formula	case	functional	remark	result
Cl-covered Si0.5Ge0.5(001) 2×1 surface, epitaxially strained by −2.0% to match Si	reaction H(g) + Cl* → HCl(g) (abstraction by a radical) at a surface Si atom, 2.36 nm² cell	RPBE//r2SCAN+rVV10	r2SCAN+rVV10 missed its lab check on barriers; one random arrangement of the alloy	activation barrier from the adsorbed state 0.20 eV; energy of the transition state above the separated reactants 0.25 eV; activation energy of the reverse reaction starting from the adsorbed products 0.97 eV; maximum uphill energy along the full pathway through desorption, from any state to any later one 0.25 eV
(2×1)-reconstructed Si(100) carrying one Cl on every dimer atom	etch step (*Si)2(*SiCl)Si• + IF5(g) → (*Si)2(*SiCl)SiF + IF4(g) (the dangling bond taking F from IF5), 1.18 nm² cell	HSE06-D3(BJ)//r2SCAN+rVV10 with a CCSD(T) cluster correction	this method missed its lab check on barriers; semilocal DFT tends to lower or remove radicals' barriers	intrinsic activation energy (relative to the adsorbed reactant) 0.54 eV; ΔETS (relative to the separated reactants) 0.28 eV
a-SiO2 surface, OH coverage 4.1 nm⁻²	reaction OH* + EtSH → SEt* + H2O (surface group's replacement), 1.45 nm² cell	ωB97M-V//r2SCAN+rVV10	not checked against measurements; one patch of a glass that a learned potential made	activation barrier from the adsorbed state 2.06 eV; energy of the transition state above the separated reactants 1.32 eV; activation energy of the reverse reaction starting from the adsorbed products 1.05 eV
β-Si3N4(0001) bearing 6.0 NH2 groups and 6.0 NH groups per nm²	reaction N-InMe2* + NH3 + NH3 → N-InMe(NH2)* + CH4 + NH3 (co-reactant's ligand exchange; following N-H* + InMe3 → N-InMe2* + CH4; the grafted In is bonded to one N and two NH2 of the surface), 1.50 nm² cell	ωB97M-V//r2SCAN+rVV10	r2SCAN+rVV10 missed its lab check on barriers	activation barrier from the adsorbed state 1.51 eV; energy of the transition state above the separated reactants 0.77 eV; activation energy of the reverse reaction starting from the adsorbed products 1.95 eV
amorphous Al2O3 with 7.2×10¹⁴ OH/cm²	reaction O-[C4H12NSi]* + Hf(NMe2)4 → O-Hf(NMe2)3* + [C4H12NSi]NMe2 (Hf(NMe2)4 = tetrakis(dimethylamido)hafnium) at a full inhibitor layer of bis(dimethylamino)dimethylsilane (bound by SiMe2(NMe2)2 + H* → SiC4H12N* + C2H7N; 1.8 per nm²), less one molecule per cell,, 1.11 nm² cell	HSE06-D3(BJ)//r2SCAN+rVV10	not checked against measurements; crowded by its periodic images; from a constrained structure, not a true saddle; one patch of a glass that a learned potential made; the slab has a lower form	Ea from the adsorbed state 1.76 eV
otherwise H-covered 4H-SiC(000-1)	reaction SiH2(g) → SiH2* (addition to dangling bonds; one Si atom bonds to the bare site) at a bare C atom, a neighbouring C bears H, 0.98 nm² cell	r2SCAN+rVV10	this method missed its lab check on barriers; no saddle was found	activation energy from the start of the reaction path 0.00 eV